When the point defect Pd_Pt (site 3 of 4) in Pt4MoNbSi6 (space group No. 6) (1 in 8) is calculated with DFT-PBE, the density of states within about 0.4 eV of the Fermi level is 0.230 states/eV per atom.

When WTaS2Se2 (space group No. 156) is calculated with r2SCAN+rVV10, the density of states within about 0.4 eV of the Fermi level is 0.336 states/eV per atom.

We ran DFT-r2SCAN on the point defect N_C (next to 2 Mn and 4 Nb) in MnNbC (space group No. 30) (1 in 8) and found that its density of states within about 0.4 eV of the Fermi level is 0.476 states/eV per atom, its spin polarisation near the Fermi level is 9.62 %, its net spin moment of the cell is 17.38 μB and its largest spin moment on one atom is 2.567 μB.

When V substituting for Nb in NbSi3C4 (space group P3m1) (1 in 4) is calculated with DFT-r2SCAN, the density of states within about 0.4 eV of the Fermi level is 0.194 states/eV per atom, the spin polarisation near the Fermi level is -10.78 %, the net spin moment of the cell is 2.08 μB and the largest spin moment on one atom is 0.715 μB.

When MoWTaN3 (space group No. 146) is calculated with DFT-PBE, the density of states within about 0.4 eV of the Fermi level is 0.487 states/eV per atom.

When the point defect v_N^{×} in NbTaN2 (space group No. 187) (36-atom cell) is calculated with DFT-PBE, the density of states within about 0.4 eV of the Fermi level is 0.265 states/eV per atom.

We ran DFT-r2SCAN on P substituting for Ge (site 3 of 3) in SnSi4C2Ge3 (space group Cm) (1 in 9) and found that its density of states within about 0.4 eV of the Fermi level is 0.094 states/eV per atom.

We ran DFT-r2SCAN on LaAgMg2 (space group No. 225) and found that its density of states within about 0.4 eV of the Fermi level is 0.470 states/eV per atom, its shear modulus (Hill average) is 17.29 GPa, its Young's modulus (Hill average) is 46.18 GPa, its elastic constant C11 is 68.75 GPa, its elastic constant C12 is 35.86 GPa and its elastic constant C44 is 17.87 GPa.

We ran DFT-PBE on the point defect Sb_Ta (site 2 of 3) in VTaN2 (space group No. 174) (16.7% Sb) and found that its density of states within about 0.4 eV of the Fermi level is 0.261 states/eV per atom.

When the point defect Pb_Al (12-fold site) in Al2Zn3Pt3 (space group No. 6) (1 in 8) is calculated with r2SCAN+SOC, the density of states within about 0.4 eV of the Fermi level is 0.283 states/eV per atom.

We ran LDA (VWN) on bcc lithium and found that its density of states within about 0.4 eV of the Fermi level is 0.499 states/eV per atom.

When the point defect F_O (site 3 of 4) in a sheet of copper gallium oxide (25% F) is calculated with MS2, the density of states within about 0.4 eV of the Fermi level is 0.293 states/eV per atom.

We ran DFT-PBE on the point defect Ga_Al in Al2Ti4CN (space group No. 164) (1 in 8) and found that its density of states within about 0.4 eV of the Fermi level is 0.434 states/eV per atom.

We ran DFT-r2SCAN on the point defect Al_Ge (next to 4 Ge) in Ge3Sn (space group No. 115) (16.7% Al) and found that its density of states within about 0.4 eV of the Fermi level is 0.329 states/eV per atom.

We ran DFT-PBEsol on the point defect v_S^{×} (next to 1 Cu and 3 Zr) in Zr4CuLiS8 (space group No. 119) (28-atom cell) (remark: doubtful: the average over energy may be far from the value at the Fermi level itself, and can even change the other way) and found that its density of states within about 0.4 eV of the Fermi level is 0.447 states/eV per atom.

We ran r2SCAN+rVV10 on a neutral Zr vacancy in ZrTiS2Se2 (space group P-3m1) (24-atom cell) and found that its density of states within about 0.4 eV of the Fermi level is 0.461 states/eV per atom.

We ran DFT (LDA) on TiSn2NbS8 (space group P3m1) and found that its density of states within about 0.4 eV of the Fermi level is 0.240 states/eV per atom.

When Pb substituting for Mo in WMoGeSi3 (space group P4mm) (1 in 4) is calculated with DFT (LDA), the density of states within about 0.4 eV of the Fermi level is 0.334 states/eV per atom.

When the point defect Al_Ge in TaTiSiGe (space group No. 25) (12.5% Al) is calculated with DFT-PBE, the density of states within about 0.4 eV of the Fermi level is 0.506 states/eV per atom.

We ran DFT (LDA) on fluorite-type CoSi2 (space group Fm-3m) and found that its density of states within about 0.4 eV of the Fermi level is 0.366 states/eV per atom.

When W8Ti2ZrHf (space group No. 156) is calculated with r2SCAN+rVV10, the density of states within about 0.4 eV of the Fermi level is 0.502 states/eV per atom.

When the point defect Te_As (5-fold site) in MoWP2As2 (space group No. 8) (25% Te) is calculated with DFT-PBEsol, the density of states within about 0.4 eV of the Fermi level is 0.321 states/eV per atom.

When W2TiHfO8 (space group No. 1) is calculated with LAK, the density of states within about 0.4 eV of the Fermi level is 0.404 states/eV per atom.

When Sn3SiGe3C (space group No. 156) is calculated with DFT-PBEsol, the density of states within about 0.4 eV of the Fermi level is 0.277 states/eV per atom.

When the point defect Ta_Mo in MoReO6 (space group No. 99) (1 in 4) is calculated with DFT-r2SCAN, the density of states within about 0.4 eV of the Fermi level is 0.154 states/eV per atom.

We ran DFT-PBE on GaIn3Br3 (space group No. 221) (remark: doubtful) and found that its density of states within about 0.4 eV of the Fermi level is 0.304 states/eV per atom.

We ran DFT-PBEsol on a neutral Ta vacancy (site 1 of 2) in TaSi2C3 (space group P3m1) (48-atom cell) and found that its density of states within about 0.4 eV of the Fermi level is 0.182 states/eV per atom.

We ran r2SCAN+rVV10 on Ni3VTe8 (space group No. 12) and found that its density of states within about 0.4 eV of the Fermi level is 0.536 states/eV per atom, its spin polarisation near the Fermi level is 21.26 % and its largest spin moment on one atom is 1.910 μB.

When Bi substituting for Pb (next to 6 Mg and 6 Pb) in MgPb2 (space group P-6m2) (1 in 16) is calculated with DFT (LDA) (remark: doubtful), the density of states within about 0.4 eV of the Fermi level is 0.411 states/eV per atom.

When the point defect S_C (site 1 of 4) in ZrHf7C8 (space group No. 123) (6.25% S) is calculated with DFT (LDA), the density of states within about 0.4 eV of the Fermi level is 0.172 states/eV per atom.

When Zr substituting for Ti in Ti2HfCN2 (space group P-3m1) (1 in 8) is calculated with DFT-r2SCAN, the density of states within about 0.4 eV of the Fermi level is 0.314 states/eV per atom.

When CuAl (space group No. 194) is calculated with PBE+D3(BJ), the density of states within about 0.4 eV of the Fermi level is 0.237 states/eV per atom.